| Crystal | Theory | Remark | Result |
|---|---|---|---|
| elementary step Mo(OH)Cl* → Mo(OH)* + Cl* on β-Mo2N(001) (Mo/N termination) | rev-vdW-DF2 | - | Mo-Cl distance in the transition state (breaking bond) 3.10 Å; magnitude of the transition state's imaginary frequency (rigid slab) 70 cm-1; net Bader charge on the adsorbate in the transition state -0.49 e; zero-point correction to the forward barrier -0.06 eV |
| reaction Mo((CH3)3CN)2Cl2* + Al* → Mo((CH3)3CN)2Cl* + AlCl* on Mo(110) | rev-vdW-DF2 | the barrier may be far too high, as the path may not begin at the reactant's lowest pose; an earlier saddle may be higher | Mo-Cl distance in the transition state (breaking bond) 3.97 Å; Cl-Al distance in the transition state (forming bond) 2.48 Å; magnitude of the transition state's imaginary frequency (rigid slab) 53 cm-1; net Bader charge on the adsorbate in the transition state -1.85 e; zero-point correction to the forward barrier -0.07 eV |